Calculated properties

With rev-vdW-DF2, we obtain for the (110) face of zinc-blende gallium antimonide in F-43m, no. 216 (17.6 Å thick film) a theoretical band-gap energy of 0.3 eV. Experiment gives bulk GaSb (ZnS type, F-43m) a band gap of 0.7 eV (298 K).
With DFT (PBEsol), we obtain for the (101) face of tetragonal RuCuAl4 in P4/mmm, no. 123 (10.0 Å thick film) a surface formation energy of 1.3 J/m^2.